Computed values

## alpha-cristobalite SiO₂(101) with 4.9 surface hydroxyls per nm² present as single silanols, reaction O-H* + HfCl4 → O-HfCl3* + HCl, surface cell area 1.63 nm², p = 10 Pa
transition-state theory on optB88-vdW//r2SCAN+rVV10 results
remark: not checked against measurements
Ea for desorption of the gaseous product (Arrhenius, 250 °C): 0.28 eV
250 °C desorption rate constant of the gaseous product, as log10(k/s⁻¹): 12.8